| compound | symmetry | system | theory | remark | result |
|---|---|---|---|---|---|
| BaCuO2(O2) | P-1 | - | r2SCAN | - | ΔEf -1.29 eV atom⁻¹ |
| B6GaO12PZn3 | R3m | holes | r2SCAN with spin–orbit coupling | - | max. power factor/τ (T = 300 K) 26 ×10¹⁰ W/(m K² s); max. power factor/τ (T = 600 K) 28 ×10¹⁰ W/(m K² s); max. power factor/τ (T = 900 K) 23 ×10¹⁰ W/(m K² s) |
| CoHfLa2O6 | P21/c | evaluated at temperature T = 600 K | r2SCAN+U | - | median heat-carrier MFP 21 nm; median vg (heat carriers) 2.6 km s⁻¹; median relaxation time τ of the heat carriers 5.3 ps |
| γ-P3N5 | Imm2 | at 300 K | r2SCAN | - | κ-weighted median phonon group velocity for transport along the least conductive direction 3.6 km s⁻¹; median lifetime of heat-carrying phonons along the direction of lowest thermal conductivity 30 ps |
| EuOs2P2 | I4/mmm | - | r2SCAN | - | root-mean-square displacement of Eu along one axis at 298 K 0.097 Å; root-mean-square displacement of Os along one axis at 298 K 0.079 Å; root-mean-square displacement of P along one axis at 298 K 0.081 Å |
| CoTe2 | P-3m1 | - | r2SCAN+rVV10 | - | pressure derivative of the highest mode frequency 4.9 cm-1/GPa; mode gamma of the highest-energy phonon 1.02; smallest Gruneisen parameter of phonon modes at 50 cm-1 and above 0.6; bulk modulus B 47 GPa |
| I2Sr | Pnma | evaluated at temperature T = 300 K | r2SCAN+rVV10 | - | percentage ratio of third-order to harmonic forces under classical thermal sampling 25; percentage contribution of four-phonon processes to the scattering of heat-carrying phonons 8; coherence contribution to lattice thermal conductivity in percent 8 |
| 3R-MoSSe | R3m | electrons | r2SCAN with spin–orbit coupling | The undoped crystal's own electrons and holes change the coefficient by 10 μV/K or more up to 10¹⁸ per cm³ at 900 K, and the second set's often at heavier doping and lower temperature too. Those values hang on the gap, and on giving electrons and holes the same relaxation time. r2SCAN usually makes a gap too narrow. HSE06 gives these bands a gap of 1.34 eV | Seebeck coefficient S at T = 900 K and doping concentration 1e+18 cm⁻³ -480 μV/K; Seebeck coefficient S at T = 900 K and doping concentration 1e+19 cm⁻³ -576 μV/K; Seebeck coefficient S at T = 900 K and doping concentration 1e+20 cm⁻³ -385 μV/K; Seebeck coefficient S at T = 900 K and doping concentration 1e+21 cm⁻³ -195 μV/K |
| Lu7O12Y | I212121 | - | r2SCAN | - | wavenumber of the highest-lying longitudinal polar phonon 618 cm-1 |
| HgMgSe2 | Cm | - | r2SCAN+rVV10 | - | ΔEf -0.83 eV atom⁻¹ |
| Y2CH2 | P-3m1 | holes | HSE06 with spin–orbit coupling | - | Seebeck coefficient S at T = 600 K and doping concentration 1e+18 cm⁻³ -36 μV/K; Seebeck coefficient S at T = 600 K and doping concentration 1e+19 cm⁻³ -33 μV/K; Seebeck coefficient S at T = 600 K and doping concentration 1e+20 cm⁻³ 8 μV/K |
| GePS | Pnna | at 300 K | r2SCAN+rVV10 | - | intragrain lattice thermal conductivity along a for a grain size of 100 nm 5.8 W/m·K; κL ∥ b (within one 100 nm grain) 6.8 W/m·K; lattice thermal conductivity κL of an individual 100 nm crystallite along the c axis 0.65 W/m·K |